Computed values

With MS0, we obtain for orthorhombic PtSnS in Pca2_1 an average electron effective mass of 0.22 mₑ. With HSE06 hybrid DFT, we obtain for the orthorhombic Co4Ni(010) surface in Immm (7.0 Å thick) (remark: doubtful: the cells may be in different spin or electronic states, so their differences needn't come from the stated change) a net magnetization of 1.7 Bohr magnetons per atom. Calculations on tetragonal ordered Hf0.5Ti0.5In0.5Al0.5 in I4/mmm with HSE06 hybrid DFT yield a volume of 19 Å^3/atom. Calculations on the orthorhombic CdHg2SeTe2(100) surface in Cmc2_1 (6.7 Å thick) with HSE06 hybrid DFT (remark: doubtful: it includes the strain energy of another functional's geometry) yield a surface energy γ of 0.1 J m⁻². Calculations on a neutral tin-on-silicon antisite defect in rhombohedral ordered Sn0.5GeSi1.5N4 in R-3m (28-site supercell, all Δμ = 0 relative to the elemental phases) with MS1 (remark: doubtful: it includes the strain energy of another functional's geometry) yield a formation energy of 4.4 eV. With PET-OMat-S (machine-learned potential), we obtain for the tetragonal Sc3AuGa2(110) surface in P4/mmm (7.2 Å thick) a surface energy γ of 1.1 J m⁻². Calculations on carbon substituting for nitrogen (site 5 of 6) in monoclinic ScIn4GaN6 in Cm (sublattice concentration 1/18) with r2SCAN+rVV10 yield a net spin magnetisation per cell of 1 μB and a maximum local spin moment of 0.542 μB. With DFT (PBEsol), we obtain for SrPbAl2O6 in Fm-3m a volume of 11 Å^3/atom. With r2SCAN meta-GGA, we obtain for the tetragonal Zr6PdIn(100) surface in I4/mmm (6.6 Å thick) a density of states within about 0.2 eV of the Fermi energy of 1.435 states/eV per atom. Calculations on tetragonal Fe3Co3Pt2Ni2 in P4mm with HSE06 hybrid DFT yield a calculated VBM–CBM gap of 0.0 eV. With PET-OMAD-S (machine-learned potential), we obtain for a neutral germanium vacancy (4-fold site) in tetragonal Sr2Mg4InGe3 in P-4m2 (30-site supercell, all Δμ = 0 relative to the elemental phases) a formation energy of 1.3 eV. Calculations on the (11-20) surface of BaSrRhGe in R3m (8.6 Å film) with HSE06 hybrid DFT yield a vacuum work function of 2.7 eV. Calculations on LiSnBr3 in P-1 with DFT (PBEsol) (remark: doubtful: it relaxed to a cell whose proportions differ from the given one's by over 8%) yield a calculated width of the largest electronic gap close to E_F of 2.343 eV and a calculated E_gap (HOMO-LUMO) of 2.343 eV. With HSEsol, we obtain for orthorhombic Zr4AgAu3Zn8 in Imm2 a density of states within about 0.4 eV of the Fermi energy of 0.379 states/eV per atom. With DFT-LDA, we obtain for sulfur substituting for oxygen (6-fold site) in tetragonal K3NO3 in I4cm (sublattice concentration 1/12) (remark: doubtful: it includes the strain energy of another functional's geometry) a substitutional energy of 1.1 eV. With DFT-LDA, we obtain for Y5Ni2Sn in Fmmm a density of states within about 0.4 eV of the Fermi energy of 1.090 states/eV per atom. Calculations on Y6CoNiTe2 in Pm with AM05 (remark: doubtful: it includes the strain energy of another functional's geometry) yield a formation energy of -0.7 eV atom⁻¹. Calculations on Ta3W2Mo in P4/mmm with r2SCAN meta-GGA yield a density of states within about 0.4 eV of the Fermi energy of 0.745 states/eV per atom. With r2SCAN+rVV10, we obtain for a neutral I vacancy in CoTeI in Pmmn (24-atom cell) a mean outward NN displacement Δr around the defect of 0.114 angstrom and a maximum displacement of a host atom from its unrelaxed position of 0.114 angstrom. With DFT-LDA, we obtain for the monoclinic CaMnF6(010) surface in C2/m (5.7 Å thick) a CBM depth below vacuum of 5.9 eV. Calculations on orthorhombic YbPdZn in Pnma with N12 yield a density of states within about 0.4 eV of the Fermi energy of 0.369 states/eV per atom. Calculations on nitrogen substituting for carbon (site 1 of 3) in monoclinic Ge2Si3C3 in Pm (sublattice concentration 1/12) with HISS yield a density of states within about 0.4 eV of the Fermi energy of 0.139 states/eV per atom. With DFT (PBEsol), we obtain for the orthorhombic ordered Sn0.5Si1.5GeC(110) surface in Fmm2 (4.9 Å thick) an E_vac − E_VBM of 4.8 eV. Calculations on the (100) surface of SrMg4 in I4/m (10.8 Å film) with HSE06 hybrid DFT yield a calculated VBM–CBM gap of 0.0 eV. Calculations on palladium substituting for iron in L21 FeCo2Ge (sublattice concentration 1/8) with r2SCAN meta-GGA yield a density of states within about 0.4 eV of the Fermi energy of 0.317 states/eV per atom, a net spin magnetisation per cell of 44.46 μB and a maximum local spin moment of 3.141 μB. With HSE06 hybrid DFT, we obtain for the hexagonal close-packed aluminum(10-11) surface (10.9 Å thick) a calculated VBM–CBM gap of 0.0 eV. Experiment gives bulk Al (Fm-3m) a band gap of 0 eV (a metal, no gap). With DFT (PBEsol), we obtain for the monoclinic Ta3Mo8(001) surface in C2/m (11.9 Å thick) a density of states within about 0.2 eV of the Fermi energy of 0.779 states/eV per atom. With HISS, we obtain for the hexagonal Ti4InGeC2(11-20) surface in P-6m2 (4.6 Å thick) a calculated VBM–CBM gap of 0.0 eV. With r2SCAN+SOC, we obtain for monoclinic ordered In0.6Ga0.4As0.8Sb0.2 in Cm (remark: doubtful: it includes the strain energy of another functional's geometry) a formation energy of -0.4 eV atom⁻¹. With DFT (PBEsol), we obtain for tetragonal Ta4RhCo in P4/mcc (remark: without LO-TO splitting) a highest phonon wavenumber at q = 0 (without LO–TO splitting) of 347 cm⁻¹. Calculations on tetragonal TaW4 in I4/m with DFT (PBEsol) yield a volume of 16 Å^3/atom. Calculations on the cubic Ba2AuP(110) surface in Fm-3m (11.0 Å thick) with DFT-LDA yield a CBM depth below vacuum of 2.8 eV.